| crystal | symmetry | case | method | remark | result |
|---|---|---|---|---|---|
| WAl5 | P6_322 | Al-site Re (ReAl) (site 2 of 3), Re doping level: 2.5% | HSE06 | - | density of states N(E) averaged over approximately E_F ± 0.4 eV 0.169 states/eV per atom |
| FeCo2Ni | P4mm | (1 1 0) surface plane, film 7.0 angstroms in thickness | BEEF-vdW | - | work function 4.8 eV |
| InAlO3 | R3c | (11-20) surface plane, film 10.3 angstroms in thickness | SOGGA | - | EA 4.6 eV |
| TaNbNi2Al4 | Cm | Ta-site Zr (ZrTa), sublattice concentration 1/4 | HSE06 | - | density of states N(E) averaged over approximately E_F ± 0.4 eV 0.411 states/eV per atom |
| PdGeSe4 | P2/m | nanosheet, 2L | LDA | - | EA 5.5 eV |
| BaNi3 | P6_3/mmc | (10-10) surface plane, film 10.6 angstroms in thickness | PBEsol | - | work function 3.2 eV |
| BaSrGe2 | Pmc21 | La substituting for Ba, 1 in 8 | HSE06 | - | substitution energy -0.3 eV |
| AuAsTe | - | film, in (010) orientation,, around 8 Å in thickness, indices relative to the ordered structure's axes, outermost As exchanged for Sb | PBEsol | - | mean nearest-neighbor separation 2.631 Å; vertical distance between the top and bottom atoms 6.499 Å; nearest-neighbor distance between a substituted site and the rest of the film 2.693 Å |
| Ga6Al2P3As5 | Pm | neutral As-site vacancy (VAs) (site 1 of 5), supercell size: 32 atoms | vdW-DF-cx | doubtful | total magnetic moment per cell 0.159 μ_B; largest local spin magnetic moment μ_spin 0.035 μ_B |
| VPd6Cu5 | C2/m | Cu-site Pt (Pt_{Cu}) (site 3 of 3), sublattice concentration 1/15 | BEEF-vdW | - | density of states N(E) averaged over approximately E_F ± 0.4 eV 0.683 states/eV per atom |
| Ti4C3O | R-3m | neutral Ti vacancy (next to 3 C and 3 O), 32-atom cell, from the pure elements | MACE-MPA-0 (machine-learned potential) | - | energy of formation 4.3 eV |
| Si2Se | Cmcm | - | HSE06 | - | calculated E_g^dir 0.548 eV |
| Hf2TiN2 | C2/m | - | r2SCAN | - | enthalpy of formation -1.7 eV/atom |
| Nb5In | P4/mmm | neutral In-site vacancy (VIn), 24-atom supercell, In-rich conditions | PBEsol | - | energy of formation 2.7 eV |
| SrIrCoSi2 | I-4m2 | Rh substituting for Co, 1 in 5 | r²SCAN+rVV10 | doubtful: it includes the strain energy of another functional's geometry | substitution energy -1.3 eV |
| Na5CuO2Te | P4/mmm | neutral Na-site vacancy (VNa) (14-fold site), relative to the pure elements, supercell of 36 atoms | r2SCAN | - | energy of formation 2.6 eV |
| Tl2TaSBr5 | I4mm | - | r2SCAN | - | V/N 31 Å³/atom |
| Ca2Pd2Ag | Immm | (1 0 0) surface plane, film 8.9 angstroms in thickness | HSE06 | doubtful: it includes the strain energy of another functional's geometry | surface energy per unit area 0.9 J m-2 |
| HfRh6Ga | P4/mmm | - | r²SCAN+D3(BJ)-ATM | - | density of states N(E) averaged over approximately E_F ± 0.4 eV 0.797 states/eV per atom |
| Co3Al4 | R-3m | (0001) surface plane, film 6.4 angstroms in thickness | LDA | - | work function 4.3 eV |
| MgCdZnSeS2 | C2 | - | SOGGA11-X | - | calculated band gap E_g 4.6 eV |
| Ca2La3Sn3 | P63/mcm | neutral Ca vacancy, 32-atom cell, from the pure elements | PET-OMAD-S (machine-learned potential) | - | energy of formation 1.6 eV |
| CaCuSn | Pnma | - | HISS | - | density of states N(E) averaged over approximately E_F ± 0.4 eV 0.331 states/eV per atom |
| Rb3IrO4 | I4/mmm | - | PBEsol | - | density of states N(E) averaged over approximately E_F ± 0.4 eV 0.402 states/eV per atom; spin polarisation of the electronic states near the Fermi level 88.06 %; G_Hill 18.28 GPa; polycrystalline Young's modulus (Hill) 46.86 GPa; C11 86.64 GPa; C12 40.19 GPa |
| InGaTe3 | C2 | (1 0 0) surface plane, film 6.4 angstroms in thickness | HISS+SOC | - | ionization potential 6.0 eV |
| Au6Sn2BiSb3 | Amm2 | - | r²SCAN+SOC | - | density of states N(E) averaged over approximately E_F ± 0.4 eV 0.390 states/eV per atom |
| Ag3Cu2Al3 | P3m1 | - | MS-B86bl | - | density of states N(E) averaged over approximately E_F ± 0.2 eV 0.303 states/eV per atom |
| Rb2K2CdP2 | R-3m | Ba substituting for Rb, 1 in 8 | r2SCAN | - | cell parameter a 5.839 Å; c lattice constant 27.12 Å; mean dopant-site bond length (CN = 9) 3.610 Å; change in cell volume per atom -0.501 % |
| Mg2C3 | C2/m | (010) surface, 14.0 Å film | N12 | - | EA 2.2 eV |
| IrPd2Zn5 | I4/mmm | neutral Ir vacancy, 32-atom cell | PBEsol | - | density of states N(E) averaged over approximately E_F ± 0.4 eV 0.304 states/eV per atom |
| Ti3CoZn2 | P4/mmm | (1 0 1) surface plane, film 11.5 angstroms in thickness | PBEsol | - | density of states N(E) averaged over approximately E_F ± 0.2 eV 0.961 states/eV per atom; spin polarisation of the electronic states near the Fermi level 2.74 % |
| CdHfTiO5 | Cmc2_1 | - | r2SCAN | - | enthalpy of formation -3.0 eV/atom |